Computed values

Within r²SCAN, Na₁₂In₂CuAgO₈ (No. 38) is found to have a N(E) within ~0.4 eV of EF of 0.138 states/eV per atom. Within GGA-PBE, HfSnGe₂O₈ (No. 35) is found to have a calculated minimum vertical band gap of 1.842 eV. ordered Sn₀.₅Si₀.₅C (No. 115) was studied in PET-OMat-S (machine-learned potential), where its E_form equals 0.3 eV atom⁻¹. Within GFN1-xTB (tight binding), NbMo3Se8 (Pmm2) (-1.5% uniaxial strain along [001]) (remark: doubtful: it relaxed to a cell whose proportions differ from the given one's by over 8%) is found to have a calculated bandgap of 0.0 eV.